GdFeO3-type bismuth manganite | r2SCAN, for the best-conducting or the mean polarisation (remark: above a zero of ε1 at 0.89 eV that is too damped to count) | lowest plasmon resonance energy (max-conductivity or avg. polarization) 10.77 eV